Computed values

hydroxylated monoclinic ZrO2(-111), with 4.5 bridging OH per nm², surface Zr atom (bonded to 6 O, and to Cl of the adsorbate; 1.7 Å below the adsorbate-free surface's top heavy atom; one of 2 alike) beside intact adsorbed SiCl4, coverage 0.75 per nm² | HSE06 ΔSCF on r2SCAN+rVV10 geometries (remark: its lab check passed, but had no case like this; partly dissociated, with a bond stretched by over 18%; a bond of the surface opens; less sure for a transition metal in a compound) | core-level Zr 3d5/2 binding-energy shift (relative to the substrate's own line) 0.20 eV